{"compound": "rhombohedral Ag₄MgO₆", "space_group": "R-3m, #166", "method": "r2SCAN meta-GGA", "me* (∥ ab) [mₑ]": 1.1, "effective mass of electrons along the crystallographic c axis [mₑ]": 1.9}